Q: What does RPBE//rev-vdW-DF2 give for the reaction HI* → H* + I* on Mo(110) precovered with 2.3 (Cp) per nm² (1.75 nm² cell) (remark: any barrier to entering the layer is left out; the saddle is mainly another motion than the bond's breaking)?
A: The energy of the transition state relative to the gas-phase reactant is 0.09 eV.

Task: estimate the DFT-HSE06 result for a vacant Si site near the boundary between Si$_3$N$_4$ and a Si(001) substrate (9.3 Å into the Si from interface 1, at a site bonded to 4 Si) (remark: one site in one model; the defect moves or rebonds away from this site).
Answer: net spin moment (charge state -1) 1 μB, shortest distance across the vacancy, Si-Si (charge state -1) 2.41 Å and largest Hirshfeld spin of one atom, on Si (charge state -1) 0.43 μB